DFT results

* non-crystalline In–Ga–Zn oxide with [In]:[Ga]:[Zn] = 2:3:1, O atom (bonded to 3 In; 2.60 Å from the defect) at interstitial H (charge -1; as a hydroxyl; nearest metals Ga at 2.3 Å, Zn at 2.5 Å, Zn at 2.8 Å, Ga at 2.9 Å and In at 2.9 Å): HSE06 on r2SCAN geometries (remark: such values missed their lab check; a learned potential made the glass; it may ionize in a larger cell; metals trap two of the electrons, and in HSE06 such forms are almost never as stable as charge +1) quadrupole coupling C_Q of ¹⁷O 3.99 MHz